Calculated properties

## cubic BaSrScTaO<sub>6</sub> [F-43m, No. 216]
DFT (LDA) results
average volume per atom: 13.1 Å^3/atom